First-principles data

r2SCAN predicts that an O atom (bonded to 1 Ga and 2 Zn; 2.83 Å from the defect) at interstitial H (charge -1; as H on metal; nearest metals In at 1.7 Å, Zn at 3.0 Å, Ga at 3.2 Å, Zn at 3.4 Å and Zn at 3.5 Å) in amorphous InGaZnO4 generated with a cooling rate of 270 K/ps (remark: not checked against measurements; a learned potential made the glass; usually not the lowest form at this charge; without the cell's charged background, about 0.2 eV higher per unit of positive charge; with the core hole its sign may differ) has an initial-state ΔBE(O 1s) vs. the O mean in the defect-free film of 0.12 eV and a ΔE_B(O 1s, initial state) with respect to the same site in the defect-free cell of -0.17 eV.